Within r2SCAN meta-GGA, an O atom (neighbours Ga at 1.87 Å (which has 4 O), Zn at 1.90 Å (3 O), Zn at 2.01 Å (5 O), Zn at 2.20 Å (5 O); 3.04 Å from the defect) at an O vacancy (charge +1; the missing O was bonded to 4 Zn; nearest metals Zn at 1.8 Å, Zn at 1.9 Å, Zn at 2.0 Å, Zn at 2.4 Å and Zn at 3.1 Å) in amorphous GaZnO_x (Ga/Zn = 1/5) (remark: a learned potential made the glass; this form is never the stable one in HSE06) is found to have an atomic s spin population ρs in the PAW sphere of 0.004 electrons and a spin-up minus spin-down p occupancy of the atom's PAW sphere of 0.051 electrons.
Within r2SCAN meta-GGA, an O atom (bonded to 2 In and 1 Zn; 2.94 Å from the defect) at an O vacancy holding one H (charge -1; as H on metal; the missing O was bonded to 2 Ga and 1 Zn; nearest metals Zn at 1.4 Å, Ga at 1.4 Å, Ga at 2.0 Å, Zn at 3.4 Å and Zn at 3.7 Å) in a-InGaZnO4 obtained at a quenching rate of 3 K ps⁻¹ (remark: such values missed their lab check; a learned potential made the glass; it may ionize in a larger cell; metals trap two of the electrons, and in HSE06 such forms are almost never as stable as charge +1) is found to have a ¹⁷O quadrupole coupling C_Q (eQV_zz/h) of 5.99 MHz and a quadrupolar asymmetry parameter ηQ of 0.32.
Within CCSD(T)//ωB97X-D3(BJ), the gas-phase dissociative electron attachment e⁻ + AsH2(OtBu) → AsH2⁻ + OtBu (remark: not checked against measurements) is found to have a thermochemical reaction threshold ΔE(0 K) of 1.65 eV.
Within scalar-relativistic CCSD(T), a pair of neutral Rh and Os atoms in vacuum (lowest electronic state found, relative to the separate atoms) (remark: not checked against measurements) is found to have an interaction energy at a separation of 0.4 Å of 7722.4 eV.